DFT-HSE06 run on nitrogen on the oxygen site with added hydrogen near the interface of a-HfO2 on a-In3GaZn2O8, 6.4 Å into the amorphous In3GaZn2O8 from interface 1 (remark: one site in one model; the glass itself may hold the carrier; the passivant doesn't stay bonded at the defect; includes a wider rearrangement of the stack; this method missed its lab check) finished: E_t − E_v (+4/+3), a-In3GaZn2O8 = 1.45 eV, E_t − E_v (+3/0), a-In3GaZn2O8 = 1.60 eV
DFT-r2SCAN run on near-interfacial V_O in an amorphous Al2O3/In3GaZn2O8 bilayer, both layers amorphous, 0.6 Å into the amorphous In3GaZn2O8 from interface 2 (remark: one site in one model; one charge is only metastable; the glass itself may hold the carrier; the same calculation in HSE06 missed its lab check) finished: E_t − E_v (+1/0), a-In3GaZn2O8 = 1.42 eV